Simulation summary

monoclinic hafnium dioxide, Al_Hf-v_O pair, charge +2, spin 1/2, on the O site with 3 Hf at a mean 2.08 Å, about C1 symmetry, nucleus: O with 1 Al at 1.86 Å and 1 Hf at 2.13 Å, with the most spin
functional: r2SCAN on HSE06 geometries
remark: in a test radical the isotropic part was over 25% off the all-electron value
¹⁷O Fermi contact term: -96.3 MHz
¹⁷O axial hyperfine parameter b with A∥ = a + 2b: -115 MHz